Within r2SCAN, tetragonal TiZrSn₂Bi₂ (P4mm) is found to have an average DOS within approximately ±0.2 eV of the Fermi level of 0.496 states/eV per atom.

orthorhombic InTaO₄ (Cmmm) (under biaxial strain of +3% in the (001) plane) was studied in DD-RSH-CAM, where its computed lowest direct bandgap equals 4.864 eV.

CuAl5 (C2/m) was studied in EAM (force field), where its VRH shear modulus G equals 36.13 GPa, its aggregate Young's modulus Y (VRH) equals 96.21 GPa, its isotropic Poisson ratio (VRH) equals 0.332, its longitudinal sound speed in the polycrystalline material equals 6.439 km s⁻¹, its shear sound speed (polycrystalline) equals 3.233 km s⁻¹ and its θ_D from elastic constants equals 429.4 K.

monoclinic Cr₂InGaO₆ (Pm) was studied in BEEF-vdW, where its net magnetization equals 0.60 μB per atom.

ZrPdSn (F-43m) was studied in SCAN0, where its computed lowest direct bandgap equals 2.440 eV.

Within r2SCAN, tetragonal TaCu₂Al₃ (P4/mmm) (at the lattice parameters of TaCu₂Zn₃) is found to have a bulk resistivity at room temperature of 18.7 uOhm cm.

Within r2SCAN, monoclinic Cs₂Rb₂Au₂AsP (Pm) is found to have a volume of 34.3 Å³ per atom.

Within BLYP, hcp Au (P6₃/mmc) (remark: without LO-TO splitting) is found to have a highest optical phonon frequency at Γ of 105 cm-1.

Within LDA, Ti3In (I4/mmm) (+1% uniaxial strain along [001]) is found to have a volume of 16.9 Å³ per atom.

trigonal BaSr₂Te₃ (P3̄m1) was studied in r2SCAN50, where its computed VBM–CBM gap equals 4.48 eV.

Within PBEsol, rhombohedral Ca₂HgZnTe₄ (R3m) is found to have a hole effective mass m_h* harmonically averaged over directions of 0.182 m_e.

Within MS1, ferroelectric LiTaO3 (R3c) (+3% uniaxial strain along [0001], other dimensions held) is found to have a strain energy of 7.233 meV per atom and an axial stress under uniaxial loading (tensile positive) of 7.732 GPa.

rhombohedral Sb₃GaS₃Se₃ (R3) was studied in SevenNet-l3i5 (machine-learned potential) (remark: doubtful: it relaxed to a cell whose proportions differ from the given one's by over 8%), where its volume equals 29.2 Å³ per atom.

cubic ordered Hf₀.₅Zr₀.₅Rh₂ (F4̄3m) was studied in WC, where its formation energy from the elements equals -0.61 eV/atom.

tetragonal CuIn₃P₂S₂ (P4̄m2) was studied in LDA, where its incompressibility equals 74 GPa.

tetragonal WZnAl₂ (I4̄m2) (P = 15 GPa) was studied in PET-MAD-S 1.6 (machine-learned potential) (remark: without LO-TO splitting), where its highest optical phonon frequency at Γ equals 404 cm-1.